{"compound": "LiScS2", "space_group": "R-3m", "system": "P substituting for S, 1 in 26", "method": "AM05", "remark": "doubtful: the moment doesn't fit the electron count, so bands are partly filled on this k-mesh", "computed widest gap near the Fermi level [eV]": 1.114, "computed gap between filled and empty levels [eV]": 0.000}
{"compound": "(11-20)-oriented wurtzite GaP surface", "space_group": "P63mc, #186", "system": "5.7 Å slab", "experiment": "GaP (zinc-blende, F-43m): surface energy = 1.9 J/m² ((110) face)", "method": "rSCAN", "remark": "doubtful: it includes the strain energy of another functional's geometry", "surface energy [J/m2]": 0.9}